Calculated properties

gas-phase abstraction Ru(chd)(CO)3 + Br → Ru(cyclo[CH2CHCHCHCHCH])(CO)3 + HBr, chd: 1,3-cyclohexadiene | transition-state theory with Eckart tunneling on PW6B95-D3(BJ)//ωB97X-D3(BJ) (remark: not checked against measurements; overstated, as the saddle lies below the reactants) | log₁₀ of the rate coefficient in cm³ molecule⁻¹ s⁻¹ at 100 °C in the high-pressure limit: -9.7 | log₁₀ of the rate coefficient in cm³ molecule⁻¹ s⁻¹ at 200 °C in the high-pressure limit: -9.9 | log₁₀ of the rate coefficient in cm³ molecule⁻¹ s⁻¹ at 300 °C in the high-pressure limit: -10.1 | log₁₀ of the rate coefficient in cm³ molecule⁻¹ s⁻¹ at 400 °C in the high-pressure limit: -10.3
the gas-phase ligand exchange In(CH3)3 + SiF4 → In(CH3)2F + SiF3CH3 | transition-state theory with Eckart tunneling on r2SCAN-D4//ωB97X-D3(BJ) (remark: not checked against measurements) | log₁₀ of the rate coefficient in cm³ molecule⁻¹ s⁻¹ at 100 °C in the high-pressure limit: -22.4 | log₁₀ of the rate coefficient in cm³ molecule⁻¹ s⁻¹ at 200 °C in the high-pressure limit: -20.8 | log₁₀ of the rate coefficient in cm³ molecule⁻¹ s⁻¹ at 300 °C in the high-pressure limit: -19.7 | log₁₀ of the rate coefficient in cm³ molecule⁻¹ s⁻¹ at 400 °C in the high-pressure limit: -18.9
gas-phase Cl₂ activation by RhCl₃ through oxidative addition to yield RhCl₅ | transition-state theory with Eckart tunneling on PBE0-D3(BJ)//ωB97X-D3(BJ) (remark: the same calculation in ωB97M-V missed its lab check on rates; a ground state's spin is unsure; part of the path wasn't followed, so the barrier may be higher; needs a change of spin, so may be far slower; another path, which needs no crossing of spins, may set the rate; may be far slower at low pressure) | log10 k_HPL (triplet pathway, T = 100 °C, k in cm³/molecule/s): -14.5 | log10 k_HPL (triplet pathway, T = 200 °C, k in cm³/molecule/s): -14.2 | log10 k_HPL (triplet pathway, T = 300 °C, k in cm³/molecule/s): -14.0 | log10 k_HPL (triplet pathway, T = 400 °C, k in cm³/molecule/s): -13.8
bimolecular gas-phase exchange ZnH(C₂H₅) + SiH₄ → ZnH₂ + SiH₃CH₂CH₃ | transition-state theory with Eckart tunneling on CCSD(T)//ωB97X-D3(BJ) (remark: not checked against measurements; its basis overbinds saddles with such heavy atoms, so the barrier is probably too low) | log₁₀ of the rate coefficient in cm³ molecule⁻¹ s⁻¹ at 100 °C in the high-pressure limit: -31.1 | log₁₀ of the rate coefficient in cm³ molecule⁻¹ s⁻¹ at 200 °C in the high-pressure limit: -27.3 | log₁₀ of the rate coefficient in cm³ molecule⁻¹ s⁻¹ at 300 °C in the high-pressure limit: -24.8 | log₁₀ of the rate coefficient in cm³ molecule⁻¹ s⁻¹ at 400 °C in the high-pressure limit: -23.0
gas-phase proton-transfer reaction RuF₅ + HCl → RuClF₄ + HF | transition-state theory with Eckart tunneling on ωB97M-V//ωB97X-D3(BJ) (remark: this method missed its lab check on rates; in ωB97M-V at 300 °C it's limited by collisions, so only an upper bound; overstated, as the saddle lies below the reactants) | log₁₀ of the rate coefficient in cm³ molecule⁻¹ s⁻¹ at 100 °C in the high-pressure limit: -9.4 | log₁₀ of the rate coefficient in cm³ molecule⁻¹ s⁻¹ at 200 °C in the high-pressure limit: -9.4 | log₁₀ of the rate coefficient in cm³ molecule⁻¹ s⁻¹ at 300 °C in the high-pressure limit: -9.4 | log₁₀ of the rate coefficient in cm³ molecule⁻¹ s⁻¹ at 400 °C in the high-pressure limit: -9.7
bimolecular gas-phase exchange HfHCl₃ + SiH₄ → HfH₂Cl₂ + SiH₃Cl | transition-state theory with Eckart tunneling on PBE0-D3(BJ)//ωB97X-D3(BJ) (remark: not checked against measurements) | log₁₀ of the rate coefficient in cm³ molecule⁻¹ s⁻¹ at 100 °C in the high-pressure limit: -27.0 | log₁₀ of the rate coefficient in cm³ molecule⁻¹ s⁻¹ at 200 °C in the high-pressure limit: -24.1 | log₁₀ of the rate coefficient in cm³ molecule⁻¹ s⁻¹ at 300 °C in the high-pressure limit: -22.3 | log₁₀ of the rate coefficient in cm³ molecule⁻¹ s⁻¹ at 400 °C in the high-pressure limit: -20.9
gas-phase ligand exchange Rh(MeCp)(chd) + Al(CH3)3 → Rh(CH3)(chd) + Al(MeCp)(CH3)2, chd: 1,3-cyclohexadiene | transition-state theory with Eckart tunneling on ωB97M-V//ωB97X-D3(BJ) (remark: not checked against measurements; in ωB97M-V at 300 °C it's limited by the products' separation, so only an upper bound) | log₁₀ of the rate coefficient in cm³ molecule⁻¹ s⁻¹ at 100 °C in the high-pressure limit: -34.3 | log₁₀ of the rate coefficient in cm³ molecule⁻¹ s⁻¹ at 200 °C in the high-pressure limit: -28.8 | log₁₀ of the rate coefficient in cm³ molecule⁻¹ s⁻¹ at 300 °C in the high-pressure limit: -25.1 | log₁₀ of the rate coefficient in cm³ molecule⁻¹ s⁻¹ at 400 °C in the high-pressure limit: -22.6
gas-phase ligand exchange NiCp(NO) + AlH3 → NiH(NO) + AlH2Cp | transition-state theory with Eckart tunneling on PBE0-D3(BJ)//ωB97X-D3(BJ) (remark: not checked against measurements; in ωB97M-V at 300 °C it's limited by the products' separation, so only an upper bound; spin-contaminated; overstated, as the saddle lies below the reactants) | log₁₀ of the rate coefficient in cm³ molecule⁻¹ s⁻¹ at 100 °C in the high-pressure limit: -23.4 | log₁₀ of the rate coefficient in cm³ molecule⁻¹ s⁻¹ at 200 °C in the high-pressure limit: -19.8 | log₁₀ of the rate coefficient in cm³ molecule⁻¹ s⁻¹ at 300 °C in the high-pressure limit: -17.4 | log₁₀ of the rate coefficient in cm³ molecule⁻¹ s⁻¹ at 400 °C in the high-pressure limit: -15.7
gas-phase oxidative addition Pt(CH3)2(cod) + HF → PtH(CH3)2(cod)F, cod: 1,5-cyclooctadiene | transition-state theory with Eckart tunneling on PBE0-D3(BJ)//ωB97X-D3(BJ) (remark: the same calculation in ωB97M-V missed its lab check on rates; a far lower saddle may exist; may be far slower at low pressure) | log₁₀ of the rate coefficient in cm³ molecule⁻¹ s⁻¹ at 100 °C in the high-pressure limit: -37.5 | log₁₀ of the rate coefficient in cm³ molecule⁻¹ s⁻¹ at 200 °C in the high-pressure limit: -32.2 | log₁₀ of the rate coefficient in cm³ molecule⁻¹ s⁻¹ at 300 °C in the high-pressure limit: -28.8 | log₁₀ of the rate coefficient in cm³ molecule⁻¹ s⁻¹ at 400 °C in the high-pressure limit: -26.3
silylation Pt(CH₃)₂(cod) + SiH₂Cl₂ = Pt(SiHCl₂)(CH₃)(cod) + CH₄, gas phase, cod: 1,5-cyclooctadiene | transition-state theory with Eckart tunneling on ωB97M-V//ωB97X-D3(BJ) (remark: not checked against measurements) | log₁₀ of the rate coefficient in cm³ molecule⁻¹ s⁻¹ at 100 °C in the high-pressure limit: -22.7 | log₁₀ of the rate coefficient in cm³ molecule⁻¹ s⁻¹ at 200 °C in the high-pressure limit: -21.3 | log₁₀ of the rate coefficient in cm³ molecule⁻¹ s⁻¹ at 300 °C in the high-pressure limit: -20.3 | log₁₀ of the rate coefficient in cm³ molecule⁻¹ s⁻¹ at 400 °C in the high-pressure limit: -19.7
gas-phase abstraction reaction of SiH₂I₂ with GeH₃ to give SiH₂I and GeH₃I | transition-state theory with Eckart tunneling on r2SCAN-D4//ωB97X-D3(BJ) | log₁₀ of the rate coefficient in cm³ molecule⁻¹ s⁻¹ at 100 °C in the high-pressure limit: -13.8 | log₁₀ of the rate coefficient in cm³ molecule⁻¹ s⁻¹ at 200 °C in the high-pressure limit: -13.6 | log₁₀ of the rate coefficient in cm³ molecule⁻¹ s⁻¹ at 300 °C in the high-pressure limit: -13.5 | log₁₀ of the rate coefficient in cm³ molecule⁻¹ s⁻¹ at 400 °C in the high-pressure limit: -13.4
gas-phase proton-transfer reaction AlH₂(C₂H₅) + H₂ → AlH₃ + C₂H₆ | transition-state theory with Eckart tunneling on PW6B95-D3(BJ)//ωB97X-D3(BJ) (remark: the same calculation in ωB97M-V missed its lab check on rates) | log₁₀ of the rate coefficient in cm³ molecule⁻¹ s⁻¹ at 100 °C in the high-pressure limit: -25.6 | log₁₀ of the rate coefficient in cm³ molecule⁻¹ s⁻¹ at 200 °C in the high-pressure limit: -22.9 | log₁₀ of the rate coefficient in cm³ molecule⁻¹ s⁻¹ at 300 °C in the high-pressure limit: -21.1 | log₁₀ of the rate coefficient in cm³ molecule⁻¹ s⁻¹ at 400 °C in the high-pressure limit: -19.7
gas-phase reaction of RuOF₄ with CH₃CH(CH₃)OH giving RuO(CH₃CH(CH₃)O)F₃ and HF | transition-state theory with Eckart tunneling on ωB97M-V//ωB97X-D3(BJ) (remark: this method missed its lab check on rates; overstated, as the saddle lies below the reactants) | log₁₀ of the rate coefficient in cm³ molecule⁻¹ s⁻¹ at 100 °C in the high-pressure limit: -13.7 | log₁₀ of the rate coefficient in cm³ molecule⁻¹ s⁻¹ at 200 °C in the high-pressure limit: -14.0 | log₁₀ of the rate coefficient in cm³ molecule⁻¹ s⁻¹ at 300 °C in the high-pressure limit: -14.2 | log₁₀ of the rate coefficient in cm³ molecule⁻¹ s⁻¹ at 400 °C in the high-pressure limit: -14.3
silylation Pt(CH₃)₂(cod) + SiHCl₃ = Pt(SiCl₃)(CH₃)(cod) + CH₄, gas phase, cod: 1,5-cyclooctadiene | transition-state theory with Eckart tunneling on r2SCAN-D4//ωB97X-D3(BJ) (remark: not checked against measurements) | log₁₀ of the rate coefficient in cm³ molecule⁻¹ s⁻¹ at 100 °C in the high-pressure limit: -24.6 | log₁₀ of the rate coefficient in cm³ molecule⁻¹ s⁻¹ at 200 °C in the high-pressure limit: -22.8 | log₁₀ of the rate coefficient in cm³ molecule⁻¹ s⁻¹ at 300 °C in the high-pressure limit: -21.6 | log₁₀ of the rate coefficient in cm³ molecule⁻¹ s⁻¹ at 400 °C in the high-pressure limit: -20.8
vapor-phase SiF₂ insertion into a bond of RhH(CO)₄ producing Rh(SiHF₂)(CO)₄ | transition-state theory with Eckart tunneling on PBE0-D3(BJ)//ωB97X-D3(BJ) (remark: the same calculation in ωB97M-V missed its lab check on rates; may be far slower at low pressure) | log₁₀ of the rate coefficient in cm³ molecule⁻¹ s⁻¹ at 100 °C in the high-pressure limit: -23.9 | log₁₀ of the rate coefficient in cm³ molecule⁻¹ s⁻¹ at 200 °C in the high-pressure limit: -22.0 | log₁₀ of the rate coefficient in cm³ molecule⁻¹ s⁻¹ at 300 °C in the high-pressure limit: -20.7 | log₁₀ of the rate coefficient in cm³ molecule⁻¹ s⁻¹ at 400 °C in the high-pressure limit: -19.7
the gas-phase ligand exchange AlH(CH3)2 + SnCl4 → AlH(CH3)Cl + Sn(CH3)Cl3 | transition-state theory with Eckart tunneling on PW6B95-D3(BJ)//ωB97X-D3(BJ) (remark: not checked against measurements; overstated, as the saddle lies below the reactants) | log₁₀ of the rate coefficient in cm³ molecule⁻¹ s⁻¹ at 100 °C in the high-pressure limit: -14.4 | log₁₀ of the rate coefficient in cm³ molecule⁻¹ s⁻¹ at 200 °C in the high-pressure limit: -14.5 | log₁₀ of the rate coefficient in cm³ molecule⁻¹ s⁻¹ at 300 °C in the high-pressure limit: -14.6 | log₁₀ of the rate coefficient in cm³ molecule⁻¹ s⁻¹ at 400 °C in the high-pressure limit: -14.5
the gas-phase ligand exchange MoH3Cl + SiH4 → MoH4 + SiH3Cl | transition-state theory with Eckart tunneling on r2SCAN-D4//ωB97X-D3(BJ) (remark: not checked against measurements) | log₁₀ of the rate coefficient in cm³ molecule⁻¹ s⁻¹ at 100 °C in the high-pressure limit: -22.2 | log₁₀ of the rate coefficient in cm³ molecule⁻¹ s⁻¹ at 200 °C in the high-pressure limit: -20.2 | log₁₀ of the rate coefficient in cm³ molecule⁻¹ s⁻¹ at 300 °C in the high-pressure limit: -18.8 | log₁₀ of the rate coefficient in cm³ molecule⁻¹ s⁻¹ at 400 °C in the high-pressure limit: -17.8
gas-phase H₂O activation by Ru(CH₂CHCHCH₂)(CO)₂ through oxidative addition to yield RuH(CH₂CHCHCH₂)(OH)(CO)₂ | transition-state theory with Eckart tunneling on PBE0-D3(BJ)//ωB97X-D3(BJ) (remark: the same calculation in ωB97M-V missed its lab check on rates; part of the path wasn't followed, so the barrier may be higher; may be far slower at low pressure) | log₁₀ of the rate coefficient in cm³ molecule⁻¹ s⁻¹ at 100 °C in the high-pressure limit: -28.2 | log₁₀ of the rate coefficient in cm³ molecule⁻¹ s⁻¹ at 200 °C in the high-pressure limit: -25.2 | log₁₀ of the rate coefficient in cm³ molecule⁻¹ s⁻¹ at 300 °C in the high-pressure limit: -23.1 | log₁₀ of the rate coefficient in cm³ molecule⁻¹ s⁻¹ at 400 °C in the high-pressure limit: -21.7
gas-phase proton-transfer reaction GeCl(NH₂)₃ + NH₃ → Ge(NH₂)₄ + HCl | transition-state theory with Eckart tunneling on r2SCAN-D4//ωB97X-D3(BJ) (remark: the same calculation in ωB97M-V missed its lab check on rates) | log₁₀ of the rate coefficient in cm³ molecule⁻¹ s⁻¹ at 100 °C in the high-pressure limit: -19.8 | log₁₀ of the rate coefficient in cm³ molecule⁻¹ s⁻¹ at 200 °C in the high-pressure limit: -17.8 | log₁₀ of the rate coefficient in cm³ molecule⁻¹ s⁻¹ at 300 °C in the high-pressure limit: -16.6 | log₁₀ of the rate coefficient in cm³ molecule⁻¹ s⁻¹ at 400 °C in the high-pressure limit: -16.0
bimolecular gas-phase exchange VCl₄ + SiH(CH₃)₃ → VHCl₃ + SiCl(CH₃)₃ | transition-state theory with Eckart tunneling on PBE0-D3(BJ)//ωB97X-D3(BJ) (remark: not checked against measurements) | log₁₀ of the rate coefficient in cm³ molecule⁻¹ s⁻¹ at 100 °C in the high-pressure limit: -24.2 | log₁₀ of the rate coefficient in cm³ molecule⁻¹ s⁻¹ at 200 °C in the high-pressure limit: -22.2 | log₁₀ of the rate coefficient in cm³ molecule⁻¹ s⁻¹ at 300 °C in the high-pressure limit: -20.8 | log₁₀ of the rate coefficient in cm³ molecule⁻¹ s⁻¹ at 400 °C in the high-pressure limit: -19.8
bimolecular gas-phase exchange Rh(CH₂CHCH₂)₃ + GeH₄ → RhH(CH₂CHCH₂)₂ + GeH₃CH₂CHCH₂ | transition-state theory with Eckart tunneling on PBE0-D3(BJ)//ωB97X-D3(BJ) (remark: not checked against measurements; part of the path wasn't followed, so the barrier may be higher) | log₁₀ of the rate coefficient in cm³ molecule⁻¹ s⁻¹ at 100 °C in the high-pressure limit: -25.8 | log₁₀ of the rate coefficient in cm³ molecule⁻¹ s⁻¹ at 200 °C in the high-pressure limit: -23.3 | log₁₀ of the rate coefficient in cm³ molecule⁻¹ s⁻¹ at 300 °C in the high-pressure limit: -21.6 | log₁₀ of the rate coefficient in cm³ molecule⁻¹ s⁻¹ at 400 °C in the high-pressure limit: -20.4
the gas-phase insertion SiH(CH3)3 + GeH2 → CH3GeH2SiH(CH3)CH3 | transition-state theory with Eckart tunneling on CCSD(T)//ωB97X-D3(BJ) (remark: the same calculation in ωB97M-V missed its lab check on rates; may be far slower at low pressure; its basis overbinds saddles with such heavy atoms, so the barrier is probably too low) | log₁₀ of the rate coefficient in cm³ molecule⁻¹ s⁻¹ at 100 °C in the high-pressure limit: -23.6 | log₁₀ of the rate coefficient in cm³ molecule⁻¹ s⁻¹ at 200 °C in the high-pressure limit: -21.5 | log₁₀ of the rate coefficient in cm³ molecule⁻¹ s⁻¹ at 300 °C in the high-pressure limit: -20.2 | log₁₀ of the rate coefficient in cm³ molecule⁻¹ s⁻¹ at 400 °C in the high-pressure limit: -19.2
gas-phase protolysis SiH(N(CH3)2)3 + HBr → SiBr(N(CH3)2)3 + H2 | transition-state theory with Eckart tunneling on PBE0-D3(BJ)//ωB97X-D3(BJ) (remark: the same calculation in ωB97M-V missed its lab check on rates) | log₁₀ of the rate coefficient in cm³ molecule⁻¹ s⁻¹ at 100 °C in the high-pressure limit: -25.9 | log₁₀ of the rate coefficient in cm³ molecule⁻¹ s⁻¹ at 200 °C in the high-pressure limit: -23.2 | log₁₀ of the rate coefficient in cm³ molecule⁻¹ s⁻¹ at 300 °C in the high-pressure limit: -21.4 | log₁₀ of the rate coefficient in cm³ molecule⁻¹ s⁻¹ at 400 °C in the high-pressure limit: -20.1
gas-phase ligand exchange Ru(Me-amd)2(CO)2 + AlCl3 → Ru(Me-amd)Cl(CO)2 + Al(Me-amd)Cl2, Me-amd: N,N'-dimethylacetamidinate | transition-state theory with Eckart tunneling on r2SCAN-D4//ωB97X-D3(BJ) (remark: not checked against measurements; in ωB97M-V at 300 °C it's limited by collisions, so only an upper bound; overstated, as the saddle lies below the reactants; the pair may be trapped as a complex) | log₁₀ of the rate coefficient in cm³ molecule⁻¹ s⁻¹ at 100 °C in the high-pressure limit: -9.6 | log₁₀ of the rate coefficient in cm³ molecule⁻¹ s⁻¹ at 200 °C in the high-pressure limit: -9.6 | log₁₀ of the rate coefficient in cm³ molecule⁻¹ s⁻¹ at 300 °C in the high-pressure limit: -9.6 | log₁₀ of the rate coefficient in cm³ molecule⁻¹ s⁻¹ at 400 °C in the high-pressure limit: -9.5